Calculated properties

We ran PBEsol ΔSCF on r²SCAN+rVV10 geometries on a C atom (in C8H10O2Ru; bonded to 3 C and Ru; one of 2 alike) of the adsorbed product of the step Ru(dmbd)(CO)3 → Ru(dmbd)(CO)2* + CO* (dmbd = 2,3-dimethylbutadiene) on pristine Rh(111) (θ = 1.01 nm⁻²) (remark: not checked against measurements; the product may have lower forms; a charge-transfer final state, so the main line may lie higher) and found that its core-level C 1s binding-energy shift (relative to C bonded to 3 C and Ru in gaseous Ru(dmbd)(CO)3, after adding the adsorbate-free surface's work function) is -1.33 eV.
When a C atom (bonded to 3 H and Si; one of 3 alike) of intact adsorbed SiMe3(NMe2) on clean (110)-oriented RuAl surface (θ = 1.00 nm⁻²) is calculated with PBEsol ΔSCF on r²SCAN+rVV10 geometries (remark: not checked against measurements; the hole is probably overscreened in this small cell; a charge-transfer final state, so the main line may lie higher), the C 1s core-level shift vs. C bound to 3 H and Si in gas-phase DMATMS after adding the work function of the adsorbate-free surface is 0.21 eV.
When a C atom (bonded to 3 C, and to Cu of the surface) of intact adsorbed benzaldehyde on bare Cu(111) (coverage 1.14 per nm²) is calculated with RPBE ΔSCF on r²SCAN+rVV10 geometries (remark: not checked against measurements), the core-level C 1s binding-energy shift (relative to C bonded to 3 C in gaseous benzaldehyde, after adding the adsorbate-free surface's work function) is -1.51 eV.
When a C atom (in C10H24MoN3; bonded to 3 H and N; one of 2 alike) of the adsorbed product of the step O-H* + Mo(NtBu)2(NMe2)2 → O-Mo(NtBu)2(NMe2)* + HNMe2 on α-cristobalite SiO2(101) with 4.9 single silanols per nm² (coverage 0.61 per nm²) is calculated with PBEsol ΔSCF on r²SCAN+rVV10 geometries (remark: not checked against measurements; the product may have lower forms), the core-level C 1s binding-energy shift (relative to C bonded to 3 H and N in gaseous Mo(NtBu)2(NMe2)2) is 0.44 eV.
We ran RPBE ΔSCF on r²SCAN+rVV10 geometries on a C atom (in C2H5S; bonded to 2 H, C and S) of the adsorbed product of the step EtSH → SEt* + H* (EtSH dissociates at a bond to H) on bare Ru(0001) (coverage 0.99 per nm²) (remark: not checked against measurements; the product may have lower forms) and found that its core-level C 1s binding-energy shift (relative to C bonded to 2 H, C and S in gaseous EtSH, after adding the adsorbate-free surface's work function) is -1.67 eV.
We ran r²SCAN ΔSCF on r²SCAN+rVV10 geometries on a C atom (in C2H6Al; bonded to 3 H and Al) of reacted AlMe2Cl (split into C2H6Al (on Al and F) and Cl (on Al)) on AlN(0001) with 3/4 ML of F (1 ML = one per top-layer Al atom) (θ = 1.00 nm⁻²) (remark: not checked against measurements; the slab has an unscreened polarization field; other products may be lower) and found that its C 1s BE shift from the vapor-phase Me2AlCl value for C with bonds to 3 H and Al is -0.25 eV, its initial-state part of the C 1s shift (relative to C bonded to 3 H and Al in gaseous AlMe2Cl) is 0.48 eV and its final-state (screening) part of the C 1s shift (relative to C bonded to 3 H and Al in gaseous AlMe2Cl) is -0.73 eV.
We ran r²SCAN ΔSCF on a tungsten-site vacancy next to carbon replacing sulfur (VW–CS) in tungstenite (WS2) (P63/mmc, #194) (2H polytype, at the measured lattice, charge 0, atom: C with 3 S at 1.79 to 1.81 Å and 2 W at 2.21 to 2.62 Å, part of the defect) (remark: such values missed their lab check) and found that its C 1s core-level shift with respect to C_S in the -2 charge state is 5.04 eV, its initial-state contribution to the C 1s core-level shift relative to substitutional C on the S site in charge state -2 is 4.73 eV and its core-hole screening contribution to the C 1s binding-energy shift with respect to substitutional C_S with charge -2 is 0.31 eV.
We ran PBEsol ΔSCF on r²SCAN+rVV10 geometries on a C atom (in CH3; bonded to 3 H, and to Si of the surface) of reacted AlMe2Cl (split into CH3AlCl (on Co and Si) and CH3 (on Si)) on clean CoSi2(111) with the surface stacking sequence Si/Co/Si (θ = 0.91 nm⁻²) (remark: not checked against measurements; other products may be lower) and found that its shift in C 1s binding energy from that of C bonded to 3 H and Al in gas-phase dimethylaluminum chloride (DMAC), after adding the surface's pre-adsorption work function is -1.47 eV.